DFT results

At the r2SCAN+U level, Mn2FeSbO6 in P21/c (remark: without scattering by spins) shows a lattice thermal conductivity along a at 300 K by the Boltzmann equation in r2SCAN+U of 3.22 W/(m K), a lattice thermal conductivity along b at 300 K by the Boltzmann equation in r2SCAN+U of 3.60 W/(m K), a lattice thermal conductivity along c at 300 K by the Boltzmann equation in r2SCAN+U of 3.42 W/(m K), a lattice thermal conductivity in its best direction at 300 K by the Boltzmann equation in r2SCAN+U of 3.60 W/(m K) and a mean lattice thermal conductivity with one isotope of each element at 300 K by the Boltzmann equation in r2SCAN+U of 3.43 W/(m K). At the r2SCAN+U level, triclinic C₆Ca₃Fe₂MgO₁₈ in P-1 (remark: without scattering by spins) shows a lattice thermal conductivity along a at 300 K by the Boltzmann equation in r2SCAN+U of 4.21 W/(m K), a lattice thermal conductivity along b at 300 K by the Boltzmann equation in r2SCAN+U of 4.14 W/(m K), a lattice thermal conductivity along c at 300 K by the Boltzmann equation in r2SCAN+U of 3.37 W/(m K), a lattice thermal conductivity in its best direction at 300 K by the Boltzmann equation in r2SCAN+U of 4.29 W/(m K) and a mean lattice thermal conductivity with one isotope of each element at 300 K by the Boltzmann equation in r2SCAN+U of 3.86 W/(m K). According to r2SCAN+U, CaV2O5 in Pmmn (remark: without scattering by spins) has a lattice thermal conductivity along a at 300 K by the Boltzmann equation in r2SCAN+U of 6.72 W/(m K), a lattice thermal conductivity along b at 300 K by the Boltzmann equation in r2SCAN+U of 8.03 W/(m K), a lattice thermal conductivity along c at 300 K by the Boltzmann equation in r2SCAN+U of 4.34 W/(m K), a lattice thermal conductivity in its best direction at 300 K by the Boltzmann equation in r2SCAN+U of 8.03 W/(m K) and a mean lattice thermal conductivity with one isotope of each element at 300 K by the Boltzmann equation in r2SCAN+U of 6.40 W/(m K). At the r2SCAN+U level, cubic CdCu₃O₄ in Pm-3n (remark: without scattering by spins) shows a lattice thermal conductivity along a at 300 K by the Boltzmann equation in r2SCAN+U of 8.17 W/(m K), a lattice thermal conductivity along b at 300 K by the Boltzmann equation in r2SCAN+U of 8.17 W/(m K), a lattice thermal conductivity along c at 300 K by the Boltzmann equation in r2SCAN+U of 8.17 W/(m K), a lattice thermal conductivity in its best direction at 300 K by the Boltzmann equation in r2SCAN+U of 8.17 W/(m K) and a mean lattice thermal conductivity with one isotope of each element at 300 K by the Boltzmann equation in r2SCAN+U of 8.26 W/(m K).